Simulation summary

The (103) surface of Sr3Se2S (space group Immm) (ending in Sr3Se2S over Sr3Se2S) was studied in r2SCAN+rVV10, where its shift of the outer Sr atoms toward the vacuum, relative to the slab midplane equals -0.07 Å, its shift of the outer Se atoms toward the vacuum, relative to the slab midplane equals 0.05 Å and its shift of the outer S atoms toward the vacuum, relative to the slab midplane equals -0.05 Å.